{"compound": "RbMg4Sb3", "space_group": "P4/mmm", "system": "at 2 GPa", "method": "HSE06", "calculated Eg^dir [eV]": 1.406}